r²SCAN+rVV10 predicts that tetragonal Ba$_4$InTe$_5$ (I4) has a VBM-referenced center of mass of the occupied Te 5s partial DOS of -10.13 eV, a tellurium 5p occupation number per atom of 5.2 and a VBM-referenced center of mass of the occupied Te 5p partial DOS of -1.72 eV.

r²SCAN+rVV10 predicts that orthorhombic CsCuThSe$_3$ (Cmcm) has a VBM-referenced center of mass of the occupied Th 5f partial DOS of -1.33 eV, a selenium 4p occupation number per atom of 4.7 and a VBM-referenced center of mass of the occupied Se 4p partial DOS of -2.26 eV.

r²SCAN+rVV10 predicts that monoclinic Hg$_2$SnBr$_8$ (C2/m) has a VBM-referenced center of mass of the occupied Br 4p partial DOS of -1.83 eV.

r²SCAN+rVV10 predicts that monoclinic KYCuBr$_5$ (C2/c) has a VBM-referenced center of mass of the occupied Br 4p partial DOS of -3.25 eV.

r²SCAN+rVV10 gives monoclinic Cs$_2$PbSe$_2$S (C2/m) a VBM-referenced center of mass of the occupied Se 4p partial DOS of -0.72 eV, a sulfur 3p occupation number per atom of 4.7 and a VBM-referenced center of mass of the occupied S 3p partial DOS of -1.66 eV.

r²SCAN predicts that monoclinic LiBaAlAs$_2$ (C2/m) has a VBM-referenced center of mass of the occupied As 4p partial DOS of -1.98 eV.

r²SCAN+rVV10 predicts that Cs2Y2Te3Se (P3m1) has a VBM-referenced center of mass of the occupied Te 5p partial DOS of -1.67 eV, a selenium 4p occupation number per atom of 4.9 and a VBM-referenced center of mass of the occupied Se 4p partial DOS of -2.26 eV.

r²SCAN gives ZnGa2Se2S2 (C2) a VBM-referenced center of mass of the occupied Se 4p partial DOS of -2.22 eV, a sulfur 3p occupation number per atom of 4.7 and a VBM-referenced center of mass of the occupied S 3p partial DOS of -2.63 eV.

r²SCAN+rVV10 predicts that triclinic K$_{11}$In$_6$Bi$_9$ (P$\bar{1}$) has a VBM-referenced center of mass of the occupied Bi 6s partial DOS of -10.33 eV, a bismuth 6p occupation number per atom of 3.9 and a VBM-referenced center of mass of the occupied Bi 6p partial DOS of -1.52 eV.

r²SCAN+rVV10 gives rhombohedral KNa$_2$AcBr$_6$ (R3) a VBM-referenced center of mass of the occupied Br 4p partial DOS of -0.78 eV.

r²SCAN predicts that triclinic La$_5$C$_2$Cl$_9$ (P$\bar{1}$) has a VBM-referenced center of mass of the occupied Cl 3p partial DOS of -4.46 eV.

r²SCAN+rVV10 gives rhombohedral Sn$_7$SBr$_{12}$ (R$\bar{3}$) a VBM-referenced center of mass of the occupied Br 4p partial DOS of -2.87 eV.

r²SCAN+rVV10 gives tetragonal Tl$_2$AgAsCl$_6$ (I4/m) a VBM-referenced center of mass of the occupied As 4s partial DOS of -10.03 eV, an arsenic 4p occupation number per atom of 2.2, a chlorine 3p occupation number per atom of 5.4 and a VBM-referenced center of mass of the occupied Cl 3p partial DOS of -3.19 eV.

r²SCAN+rVV10 gives RbNa2BiCl6 (R3) a VBM-referenced center of mass of the occupied Cl 3p partial DOS of -1.32 eV.

r²SCAN+rVV10 predicts that monoclinic RbMgInBr$_4$ (P2$_1$/m) has a VBM-referenced center of mass of the occupied Br 4p partial DOS of -2.04 eV.

r²SCAN+rVV10 gives CsTl2AgTe2 (Pmc21) a VBM-referenced center of mass of the occupied Ag 4d partial DOS of -3.88 eV, a tellurium 5s occupation number per atom of 1.8, a VBM-referenced center of mass of the occupied Te 5s partial DOS of -10.26 eV, a tellurium 5p occupation number per atom of 4.7 and a VBM-referenced center of mass of the occupied Te 5p partial DOS of -1.45 eV.